Simulation summary

Calculations on a Ga atom (with a share of the trapped electrons; neighbours O at 1.83, 1.93 and 2.04 Å; nearest metal In at 2.81 Å; 1.52 Å from the defect) at an O vacancy (charge 0; the missing O was bonded to 1 In and 2 Ga; nearest metals Ga at 1.5 Å, In at 1.9 Å, Ga at 2.7 Å, Zn at 3.2 Å and Zn at 3.3 Å) in amorphous InGaZnO4 of low density (4.75 g/cm³) with LAK ΔSCF on r2SCAN geometries (remark: not checked against measurements; a learned potential made the glass) yield a core-level Ga 2p binding-energy shift (relative to its element's mean in the defect-free film) of -0.52 eV.

Calculations on a Ga atom (with a share of the trapped electrons; neighbours O at 1.87, 2.00, 2.02 and 2.16 Å; nearest metal Ga at 2.40 Å; 3.44 Å from the defect) at interstitial H (charge -1; as a hydroxyl; nearest metals Ga at 2.5 Å, Ga at 2.5 Å, Ga at 2.6 Å, Ga at 2.7 Å and Ga at 2.7 Å) in amorphous Ga2O3 with r2SCAN ΔSCF (remark: not checked against measurements; a learned potential made the glass; metals trap two of the electrons, and in HSE06 such forms are almost never as stable as charge +1; includes a lasting rearrangement of the glass; without the cell's charged background, about 0.2 eV higher per unit of positive charge) yield a core-level Ga 2p binding-energy shift (relative to its element's mean in the defect-free film) of -0.51 eV.